| formula | method | result |
|---|---|---|
| P hopping along Si³⁺-NH(for O)-Si³⁺ at a Si(111)/SiO2 interface, model A (across 36: Si-O-Si 152°) | PET-MAD (a learned potential) | E_final − E_initial for the jump -0.315 eV; activation energy for migration 1.12 eV |
| sample 1 of the contact of amorphous Ti0.62Si0.38 on silicon with Si replaced by In at plane 2, site 1 (4 Si neighbours) | HSE06 + SOC | segregation energy relative to the bulk -0.88 eV; change in electron Schottky barrier height 0.306 eV |
| O/V(110) system at an applied strain of -1% | r²SCAN (our DFT code) | O chemisorption energy at 1/4 ML -5.51 eV; energy of adsorption of additional oxygen from 1/4 up to 1/2 monolayer coverage -4.79 eV; energy of adsorption of additional oxygen from 1/2 up to 1 monolayer coverage -3.70 eV; change in work function at a coverage of 1/4 monolayer -0.26 eV; vertical vibrational frequency of oxygen at a coverage of 1/4 monolayer 525 cm^-1 |
| substitutional Ga on Si site 1 (2 Ge and 2 Si neighbors) in layer 1 of the a-Ti0.50(Si,Ge)0.50/Si0.5Ge0.5 interface (sample 13) | r²SCAN | added volume ΔV from the dopant 2.37 Å³; residual energy (dopant removed) 0.00044 eV; absolute residual volume change after dopant removal 0.013 Å³ |
| insertion of SnHF into the H3Si–F bond | CCSD(T) at the basis limit | E(separated reactants) − E(complex) 34.82 kJ mol⁻¹; insertion barrier height 103.57 kJ mol⁻¹; E(products) − E(reactants) 13.63 kJ mol⁻¹ |
| Sb hopping along Si⁰-Si³⁺-O at a Si(111)/SiO2 interface, model B (entry 13: Si-Si 2.38 Å, Si-O-Si 130°) | HSE | E_f (relative to the atom in c-Si) 1.32 eV; E_final − E_initial for the jump 3.71 eV; activation energy for migration 4.80 eV |
| sample 14 of the contact of amorphous Ti0.50Si0.50 on silicon with Si replaced by As at plane 3, site 1 (4 Si neighbours) | HSE06 + SOC | segregation energy relative to the bulk -0.353 eV; change in electron Schottky barrier height -0.160 eV |
| O/Ir(111) after exposure to 30 L of O2 at 300 K | kinetic Monte Carlo on r²SCAN (VASP) | O* coverage 0.42 ML |